DFT results

hexagonal zirconium palladium antimonide (ZrPd$_{2}$Sb) [P6$_{3}$/mmc], lattice parameters set to ZrNi$_{2}$Sb values by PBEsol+SOC => density of states within about 0.2 eV of the Fermi level 0.535 states/eV per atom
rhombohedral ordered AlAs$_{0.5}$Sb$_{0.5}$ [R3m] by PBEsol => lowest optical phonon at the zone centre (negative if imaginary) 41.99 cm⁻¹
orthorhombic CoPt$_{2}$Cu$_{3}$ intermetallic [Pmmm], (001) in-plane biaxial strain of +1.5% by PBEsol => longest distance from Cu to its first shell of neighbours 2.716 Å, strain normal to the (001) plane -1.208 %
monoclinic potassium gallium arsenide (K$_{2}$Ga$_{2}$As$_{3}$) [P2$_{1}$/c], under uniaxial strain of +1.5% in the [100] direction by LDA => mean electron mass 0.13 m_e
trigonal GeSi$_{5}$ [P$\bar{3}$m1], under uniaxial strain of +2% in the [0001] direction by GFN1-xTB (tight binding) => calculated band gap 0.4 eV
orthorhombic palladium silver telluride (PdAg$_{2}$Te) [Cmcm] by PBEsol => volume 19 Å³/atom
MgHgGe2P4 [I-4], +2.4% uniaxial strain along [001], other dimensions held by r2SCAN => hole mass (harmonic mean over directions) 0.315 m_e, median energy of the optical transitions 3.836 eV, energy relative to the unstrained cell 3.674 meV/atom, uniaxial stress, positive in tension 2.315 GPa
monoclinic Ge$_{2}$Sn$_{3}$C$_{3}$ [Pm] by HSE06 => density of states within about 0.2 eV of the Fermi level 0.020 states/eV per atom
monoclinic PbZn$_{4}$Se$_{2}$Te$_{3}$ [C2/m], under 1.5 GPa pressure by PBEsol => volume 22 Å³/atom
triclinic C$_{10}$H$_{4}$Cl$_{5}$NO$_{2}$S [P$\bar{1}$], under uniaxial strain of -1% in the [001] direction by r²SCAN+D3(BJ) (remark: doubtful) => mean electron mass 4.85 m_e
monoclinic gallium(II) bromide (GaBr$_{2}$) [C2/m] by LDA (VWN) => hole mass (harmonic mean over directions) 0.945 m_e
rhombohedral Lu$_{3}$HfZn$_{2}$Al$_{6}$ intermetallic [R3m] by PET-OMat-S (machine-learned potential) => elastic constant C44 65.49 GPa, Poisson's ratio (Hill average) 0.202, longitudinal speed of sound in a polycrystal 4.894 km/s, transverse speed of sound in a polycrystal 2.991 km/s, elastic Debye temperature 371.6 K
trigonal Pd$_{3}$TeS$_{3}$Se$_{2}$ [P3m1] by r²SCAN+D3(BJ) => density 6.819 g/cm³, mean distance to the nearest neighbour 2.480 Å, lattice constant a 3.712 Å, lattice constant c 14.31 Å, mean distance from the Pd site to its 6 nearest neighbours 2.496 Å
Y6UO12 [R-3] by HSE06 => calculated band gap 3.8 eV
Mn3Ir [Pm-3m] by PBEsol => density of states within about 0.2 eV of the Fermi level 1.423 states/eV per atom, mean Fermi velocity 3.322 10⁵ m/s, spin polarisation near the Fermi level 7.59 %, largest spin moment on one atom 0.288 μB; vs lab value: ordered moment = 2.6 μB (L12 (AuCu3 type), for Mn)
CaB2Se4 [Cccm] by r2SCAN => density 4.236 g/cm³, mean distance to the nearest neighbour 2.214 Å, lattice constant a 5.517 Å, lattice constant b 10.34 Å, lattice constant c 10.38 Å, mean distance from the Se site to its 2 nearest neighbours 2.073 Å
rhombohedral Mg$_{2}$LaSbO$_{6}$ [R3] by PBEsol => lowest optical phonon at the zone centre (negative if imaginary) 118.2 cm⁻¹, mean electronic relative permittivity 4.065, long-wavelength refractive index (mean over directions) 2.016, birefringence (extraordinary less ordinary index) -0.053
rhombohedral InGa$_{2}$B$_{2}$Bi$_{5}$ [R3m] by HSE06 => calculated band gap 0.0 eV
trigonal GaAl$_{5}$B$_{2}$N$_{8}$ [P3m1] by PET-OMat-S (machine-learned potential) (remark: without LO-TO splitting) => top optical phonon 1128 cm-1
triclinic C$_{14}$H$_{16}$N$_{2}$Te$_{6}$ [P$\bar{1}$], under 4 GPa pressure by HISS => calculated band gap 0.8 eV
monoclinic titanium hafnium oxide (Ti$_{2}$Hf$_{2}$O$_{7}$) [C2/m], lattice parameters set to Lu$_{2}$Hf$_{2}$O$_{7}$ values by PBEsol => reflectance at 589 nm 12.18 %, refractive index at 589 nm 2.071, extinction coefficient at 589 nm 0.044, refractive index at 193 nm 2.267, extinction coefficient at 193 nm 1.257
tetragonal yttrium nickel thallium germanide (Y$_{2}$Ni$_{3}$TlGe$_{4}$) [P$\bar{4}$m2] by r²SCAN+rVV10 => energy of formation -0.5 eV/atom
trigonal Pb$_{2}$SnSSe$_{2}$ [P$\bar{3}$m1] by mBEEF => calculated smallest direct gap 0.404 eV
triclinic CoNi$_{2}$Al$_{8}$ intermetallic [P$\bar{1}$] by BEEF-vdW => density of states within about 0.4 eV of the Fermi level 0.378 states/eV per atom
orthorhombic V$_{5}$Ir intermetallic [Cmmm] by LDA (remark: doubtful: it includes the strain energy of another functional's geometry) => energy of formation -0.3 eV/atom
triclinic KPH [P1] by PBEsol => mean electron mass 0.48 m_e
trigonal tungsten aluminum nitride (W$_{5}$AlN$_{6}$) [P3m1] by HSE06 => density of states within about 0.4 eV of the Fermi level 0.445 states/eV per atom
orthorhombic calcium silver antimonide (CaAgSb) [Pnma], (001) in-plane biaxial strain of +1% by PET-OMAD-S (machine-learned potential) => energy relative to the unstrained cell 1.171 meV/atom, mean in-plane stress, positive in tension 0.757 GPa
monoclinic TiCoNi$_{4}$Al$_{8}$ intermetallic [P2/m] by MACE-MPA-0 (machine-learned potential) (remark: without LO-TO splitting) => top optical phonon 380 cm-1
V2MnS4Se2 [P3m1] by rMS-RPBEl => density of states within about 0.2 eV of the Fermi level 0.376 states/eV per atom, spin polarisation near the Fermi level -67.81 %, largest spin moment on one atom 2.483 μB
tetragonal MnNi$_{14}$Sn intermetallic [P4/mmm] by BEEF-vdW => density of states within about 0.4 eV of the Fermi level 1.287 states/eV per atom, spin polarisation near the Fermi level -49.04 %, largest spin moment on one atom 3.380 μB
Ga4Al2P3As3 [Pm], +2.4% uniaxial strain along [100] by PET-OMat-S (machine-learned potential) => volume 23 Å³/atom